Calculated properties

- Si dangling bond (backed by three O) with added H near the interface of nitrided SiO2 on Si0.75Ge0.25(110) strained to Si, a-SiO₂ side of interface 1, d = 6.1 Å: r2SCAN (remark: one site in one model; shallow levels aren't counted; a lower structure may be missing) q (E_VBM ≤ EF ≤ E_CBM, Si₀.₇₅Ge₀.₂₅) 0.00 e
- P on Si's site with added H near the interface of HfO2/SiO2 on Si0.75Ge0.25(001) strained to Si, 3.1 Å inside Si₀.₇₅Ge₀.₂₅ from interface 1, the top Si₀.₇₅Ge₀.₂₅ (001) surface capped by SiO₂: r2SCAN (remark: one site in one model; shallow levels aren't counted; the passivant doesn't stay bonded at the defect) q (E_VBM ≤ EF ≤ E_CBM, Si₀.₇₅Ge₀.₂₅) 0.00 e